| Compound | Case | Functional | Remark | Result |
|---|---|---|---|---|
| interstitial F in amorphous InGaZnO4 (cooled at 3 K/ps) | charge -1, as a fluoride ion, with F bonded to Ga at 2.00 Å, Zn at 2.13 Å, In at 2.30 Å | r2SCAN | a learned potential made the glass | highest harmonic wavenumber of the defect's atoms, with the host held 374 cm-1; Bader charge of that F -0.80 e |
| interstitial Cl in a non-crystalline In-Ga-Zn mixed oxide (In:Ga:Zn = 1:1:2 by moles of metal) | charge -1, as a chloride ion, with Cl bonded to Zn at 2.42 Å, Ga at 2.54 Å, Zn at 2.61 Å | r2SCAN | a learned potential made the glass | highest harmonic wavenumber of the defect's atoms, with the host held 256 cm-1; Bader charge of that Cl -0.69 e |
| F on O's site in amorphous In-Zn oxide (In:Zn = 2:1) | charge +1, as a fluoride ion, with F bonded to Zn at 2.05 Å, In at 2.17 Å, Zn at 2.18 Å, In at 2.57 Å | r2SCAN | a learned potential made the glass | highest harmonic wavenumber of the defect's atoms, with the host held 388 cm-1; Bader charge of that F -0.80 e |
| substitutional F on the O site in amorphous Ga-Zn-O (Ga:Zn = 2:1) | charge +1, as a fluoride ion, with F bonded to Ga at 1.95 Å, Ga at 2.18 Å | r2SCAN | a learned potential made the glass | highest harmonic wavenumber of the defect's atoms, with the host held 382 cm-1; Bader charge of that F -0.81 e |
| substitutional F on the O site in amorphous In-Ga-O (In:Ga = 3:1) | charge +1, as a fluoride ion, with F bonded to Ga at 1.85 Å, In at 2.33 Å | r2SCAN | a learned potential made the glass | highest harmonic wavenumber of the defect's atoms, with the host held 474 cm-1; Bader charge of that F -0.79 e |